DFT results

hybrid DFT (HSE06) gives a germanium-for-sulfur substitution in hexagonal CdS (remark: a charge may not be stable) a zero-phonon line energy E_ZPL for capture of a hole by the defect with charge 0 of 1.19 eV, a Franck–Condon relaxation energy on hole trapping by the 0 charge state of 0.49 eV, an avg. phonon energy (h⁺ capture at q = 0) of 19 meV, a Huang–Rhys factor S (lower bound, hole capture, q = 0) of 25.6, a classical NMP hole-capture barrier (initial charge state 0) of 0.25 eV and a luminescence peak if a centre of charge 0 captures a hole radiatively of 0.70 eV.
DD-RSH-CAM predicts that a copper interstitial defect in hexagonal La2O3 (remark: a lower state may be missing; this method missed its lab check on levels) has a ZPL position for electron capture by a center of charge +2 of 3.71 eV, a Franck-Condon shift dFC for capture of an electron by a center of charge +2 of 2.21 eV, a ⟨ħω⟩ (e⁻ capture, initial q = +2) of 46 meV, a classical electron capture barrier for charge state +2 of 0.25 eV, an emission peak energy for radiative electron capture in charge state +2 of 1.49 eV and an emission FWHM at 300 K for electron capture in charge state +2 of 0.89 eV.
hybrid DFT (HSE06) predicts that a boron-for-gallium substitution in monoclinic Ga2O3 (on the 4i site with 4 O neighbours at a mean 1.85 Å) has a ZPL position for electron capture by a center of charge +1 of 3.34 eV, a Franck-Condon shift dFC for capture of an electron by a center of charge +1 of 1.98 eV, a ⟨ħω⟩ (e⁻ capture, initial q = +1) of 47 meV, a lower-bound estimate of the Huang–Rhys parameter S for electron trapping in charge state +1 of 42.2, a classical electron capture barrier for charge state +1 of 0.23 eV and an emission peak energy for radiative electron capture in charge state +1 of 1.36 eV.
hybrid DFT (HSE06) gives an oxygen interstitial defect in BN (F-43m) (remark: a lower state may be missing; this method missed its lab check on levels) a ZPL position for electron capture by a center of charge +1 of 4.41 eV, a Franck-Condon shift dFC for capture of an electron by a center of charge +1 of 0.61 eV, a ⟨ħω⟩ (e⁻ capture, initial q = +1) of 154 meV, a lower-bound estimate of the Huang–Rhys parameter S for electron trapping in charge state +1 of 4.0, a classical electron capture barrier for charge state +1 of 5.92 eV and an emission peak energy for radiative electron capture in charge state +1 of 3.80 eV.
hybrid DFT (HSE06) predicts that a gallium-for-silicon substitution in N2OSi2 (Cmc21) (remark: a lower state may be missing; not checked against measurements) has a ZPL position for electron capture by a center of charge 0 of 5.82 eV, a Franck-Condon shift dFC for capture of an electron by a center of charge 0 of 1.09 eV, a ⟨ħω⟩ (e⁻ capture, initial q = 0) of 92 meV, a lower-bound estimate of the Huang–Rhys parameter S for electron trapping in charge state 0 of 11.9, a classical electron capture barrier for charge state 0 of 5.14 eV and an emission peak energy for radiative electron capture in charge state 0 of 4.73 eV.
hybrid DFT (HSE06) predicts that interstitial Mo in bixbyite In2O3 (Ia-3) (remark: a lower state may be missing; this method missed its lab check on levels) has a zero-phonon line energy E_ZPL for capture of a hole by the defect with charge +3 of 1.45 eV, a Franck–Condon relaxation energy on hole trapping by the +3 charge state of 1.23 eV, an avg. phonon energy (h⁺ capture at q = +3) of 59 meV, a Huang–Rhys factor S (lower bound, hole capture, q = +3) of 20.6 and a classical NMP hole-capture barrier (initial charge state +3) of 0.01 eV.
hybrid DFT (HSE06) predicts that a gadolinium-for-silicon substitution in O4SiZr (I41/amd) (remark: a charge may not be stable; not checked against measurements) has a ZPL position for electron capture by a center of charge 0 of 4.66 eV, a Franck-Condon shift dFC for capture of an electron by a center of charge 0 of 1.64 eV, a ⟨ħω⟩ (e⁻ capture, initial q = 0) of 87 meV, a classical electron capture barrier for charge state 0 of 1.39 eV, an emission peak energy for radiative electron capture in charge state 0 of 3.02 eV and an emission FWHM at 300 K for electron capture in charge state 0 of 0.92 eV.
r²SCAN with HSE06 band edges gives a molybdenum substitutional in C (Fd-3m) (remark: not converged with the cell's size) a zero-phonon line energy E_ZPL for capture of a hole by the defect with charge -1 of 4.11 eV, a Franck–Condon relaxation energy on hole trapping by the -1 charge state of 0.05 eV and an emission bandwidth at 300 K for hole capture by a center of charge -1 of 0.12 eV.